Crystal	Space group	Case	Method	Lowest zone-center optical phonon frequency (negative if imaginary) [cm^-1]
ZnCuNiMg	F-43m	external pressure of 7.5 GPa	PBEsol	161.2